Mn7VC in P4/mmm
functional: DFT-r2SCAN
magnetic moment: 0.3 Bohr magnetons per atom